DFT results

1. Al2SiO5 on (0001)-oriented GaN, N atom (bonded to 4 Ga at 1.92 to 2.00 Å; 2.0 Å from the defect's centre; 1.5 Å into the GaN from the interface at the Ga face (0001) of GaN) at a Ga dangling bond (backed by three N) (charge 0; spin moment 1 μB; 0.8 Å into the GaN from the interface at the Ga face (0001) of GaN) in a stack: PBEsol ΔSCF on HSE06 geometries (remark: atoms' shifts narrowly missed their lab check; one small model of the interface; the mean of any spin-split line) N 1s binding energy minus its average over interior sites of the GaN without the defect 0.02 eV
2. α-cristobalite-type SiO2(101) with a surface fluorine concentration of 4.9 × 10¹⁸ atoms m⁻², N atom (in C6H18N3Zr; bonded to 2 C and Zr, and to Si of the surface) of reacted Zr(NMe2)4 (split into C6H18FN3Zr (with F from the slab, on O and Si) and C2H6N (on Si)), adsorption density 0.61 nm⁻²: PBEsol ΔSCF on r²SCAN+rVV10 geometries (remark: not checked against measurements; other products may be lower) N 1s core-level shift relative to N bonded to 2 C and Zr in gas-phase Zr(NMe2)4 2.24 eV
3. clean β-Si3N4(10-10) surface, N atom (bonded to 3 H, and to Si of the surface) of intact adsorbed NH3, adsorption density 0.76 nm⁻²: r²SCAN ΔSCF on r²SCAN+rVV10 geometries (remark: not checked against measurements) shift in N 1s core ionisation energy relative to nitrogen attached to 3 H in NH3 gas 3.52 eV, N 1s BE shift, initial-state part (reference: N bonded to 3 H in gas-phase NH3) 5.16 eV, screening contribution to the N 1s binding energy shift with respect to N bound to 3 H atoms in gaseous NH3 -1.64 eV
4. clean AlN(10-10), N atom (in C2H6N; bonded to 2 C, and to Al of the surface) of reacted W(NtBu)2(NMe2)2 (split into C10H24N3W (on Al and N) and C2H6N (on Al)), adsorption density 0.59 nm⁻²: r²SCAN ΔSCF on r²SCAN+rVV10 geometries (remark: not checked against measurements; other products may be lower) N 1s core-electron binding-energy shift compared with N bonded to 2 C and W in isolated gas-phase W(NtBu)2(NMe2)2 -0.88 eV, initial-state part of the N 1s shift (relative to N bonded to 2 C and W in gaseous W(NtBu)2(NMe2)2) -0.29 eV, final-state (screening) part of the N 1s shift (relative to N bonded to 2 C and W in gaseous W(NtBu)2(NMe2)2) -0.59 eV
5. zircon-type ZrSiO4, substitutional N impurity at the O site paired with an O vacancy (N_{O}–V_{O}), charge +3, atom: N with 1 O at 1.56 Å, 1 Si at 1.81 Å and 2 Zr at 2.25 to 2.38 Å, part of the defect: PBEsol ΔSCF on r²SCAN geometries (remark: such values missed their lab check) N 1s BE shift referenced to the nitrogen-on-oxygen defect with charge -1 4.86 eV
6. (OH + H)/Ge(100)-(2×1) (one pair per dimer, all OH on one side of the row), N atom (in C8H25HfN4; bonded to 2 C and Hf; one of 2 alike) of reacted Hf(NMe2)4 (turned into C8H26HfN4O (with H2O from the slab, on Ge and O)), adsorption density 0.78 nm⁻²: PBEsol ΔSCF on r²SCAN+rVV10 geometries (remark: not checked against measurements; other products may be lower) N 1s CLS vs. the N site with one Hf and 2 C as bonded neighbours in gas-phase TDMAHf -1.25 eV
7. Si3N4/Al0.25Ga0.75N (polar faces), N atom (bonded to 2 Al at 1.90 to 1.96 Å and 2 Ga at 1.92 to 1.95 Å; 2.3 Å from the defect's centre; 5.9 Å into the Al0.25Ga0.75N from the interface at the N face (000-1) of Al0.25Ga0.75N) at interstitial H (charge -1; 4.6 Å into the Al0.25Ga0.75N from the interface at the N face (000-1) of Al0.25Ga0.75N) in a stack: PBEsol ΔSCF on HSE06 geometries (remark: atoms' shifts narrowly missed their lab check; one small model of the interface) N 1s binding energy minus its average over interior sites of the Al0.25Ga0.75N without the defect -0.65 eV, N 1s binding energy shift due to initial-state effects, relative to the line averaged over the Al0.25Ga0.75N interior before the defect is introduced -0.73 eV, final-state contribution to the N 1s binding-energy shift relative to the mean line inside defect-free Al0.25Ga0.75N 0.08 eV
8. amorphous HfO2 with 6.7 OH groups/nm², N atom (in C6H18N3Zr; bonded to 2 C and Zr; one of 3 alike) of the adsorbed product of the step O-H* + Zr(NMe2)4 → O-Zr(NMe2)3* + HNMe2, adsorption density 0.84 nm⁻²: HSE06 ΔSCF on r²SCAN+rVV10 geometries (remark: not checked against measurements; one small patch, and a learned potential made the glass; the product may have lower forms) N 1s core-level shift relative to N bonded to 2 C and Zr in gas-phase Zr(NMe2)4 -1.03 eV